Simulation summary

In2PSBr (P3m1); r²SCAN+rVV10; electron effective mass m*: 0.18 m0
SnRb2Br4 (Cmce); r²SCAN+rVV10; electron effective mass m*: 0.34 m0
TiLaO2N (Ima2); r²SCAN; electron effective mass m*: 0.96 m0
MnKAs (P4/nmm); r²SCAN+rVV10; electron effective mass m*: 1.39 m0